Computed values

At the B3LYP level, BaSrZr2O6 [P4/mmm] shows a calculated band gap Eg of 5.18 eV.
At the WC level, B2 IrAl [Pm-3m] shows a mean Fermi velocity ⟨vF⟩ of 4.548 10⁵ m/s.
At the GGA-PBE level, a two-dimensional structure of ordered WS0.5Se1.5 (remark: doubtful) shows a conduction-band effective mass of 0.45 m0.
At the GGA-PBEsol level, ZrMoN2 [R-3m] shows an electronic DOS in a window of about ±0.2 eV centered on the Fermi energy of 0.543 states/eV per atom and a mean Fermi velocity ⟨vF⟩ of 4.818 10⁵ m/s.
In the lab, Sn3N4 (γ, spinel, Fd-3m) shows a Vickers hardness of 11 GPa. According to MACE-MPA-0 (machine-learned potential), Sn3N4 [I-43d] has a calculated Vickers hardness (empirical relation) of 5.987 GPa, a polycrystalline P-wave velocity of 5.100 km/s, a vt (polycrystal) of 2.506 km/s and a Debye temperature ΘD from the average sound velocity of 336.1 K.
According to r²SCAN, YFe3 [R-3m] has an average volume per atom of 15.8 Å³ per atom.
At the r²SCAN level, GeSi7C8 [R3m] shows a conduction-band effective mass of 0.50 m0.
At the GGA-PBE level, ordered TiGe0.5Si0.5 [P4/mmm] shows an average volume per atom of 15.3 Å³ per atom.
At the PBE0@PBE level, Cs2Zn2Cl3Br3 [P-6m2] ((10-10) plane strained biaxially by +1.2%) shows a calculated smallest direct gap of 5.439 eV.
According to MACE-MPA-0 (machine-learned potential), Al4PN3 [P-43m] has a G_Hill of 70.92 GPa, a Young's modulus (Voigt–Reuss–Hill average) of 184.2 GPa, an elastic stiffness constant C11 of 207.6 GPa, an elastic stiffness constant C12 of 125.2 GPa, an elastic stiffness constant C44 of 102.0 GPa and a ν_VRH of 0.299.
At the GGA-PBEsol level, NaCuLu2O4 [I-4m2] (remark: doubtful: the gap is so narrow that the bands may be crossed or inverted) shows a calculated smallest direct gap of 1.337 eV.
According to WC, CuAu-ordered InGaSb2 [P-4m2] has a B0 of 46 GPa.